DFT results

With r²SCAN+rVV10, we obtain for the reaction In-O-H* + ZnEt2 → In-O-ZnEt* + C2H6 (next cycle's ligand exchange; following O-H* + InMe3 → O-InMe2* + CH4 and then O-InMe2* + H2O → O-InMe(OH)* + CH4 and then O-InMe(OH)* + H2O → O-In(OH)2* + CH4; the grafted In is bonded to one O and one OH of the surface) on α-cristobalite SiO2(101) surface with 4.9 single silanol groups/nm² (slab area 1.63 nm² per cell) (remark: the starting surface has a lower form; charges from the smooth valence density) a Bader charge on the reacting O atom in the transition state of -1.28 e, a Bader charge on the reacting H atom in the transition state of 0.54 e, a Bader charge on the reacting Zn atom in the transition state of 0.93 e and a Bader charge on the reacting C atom in the transition state of -0.36 e.